Simulation summary

compound & symmetry & theory & net magnetic moment μ [Bohr magnetons per atom] \\
\hline
NaMnPuCl6 & P-31c & r2SCAN+U & 0.00 \\
Nb2VCo3 & P63/mmc & r²SCAN & 0.20 \\